{"formula": "Ag at the Σ11 (113)[1-10] symmetric tilt grain boundary in bcc Mo", "case": "1.01 solute atoms per nm²", "xc": "RPBE", "remark": "the same calculation in r2SCAN missed its lab check", "segregation energy at the most stable site, relative to the most stable site in bulk Mo (negative = bound) [eV]": -1.40}